DFT results

monoclinic Cu2InCrS4 [Cm] (element: Cr) was studied in PBEsol+U+V, where its average U value from linear response theory equals 6.86 eV, its mean extended Hubbard parameter V for metal–ligand pairs (linear response) equals 0.44 eV and its d-orbital contribution to the valence band maximum from PBEsol+U+V equals 40 %.

Within PBEsol+U+V, Ag2MnZrS4 [Pm] (element: Mn) is found to have an average U value from linear response theory of 6.07 eV, a mean extended Hubbard parameter V for metal–ligand pairs (linear response) of 0.36 eV and a d-orbital contribution to the valence band maximum from PBEsol+U+V of 26 %.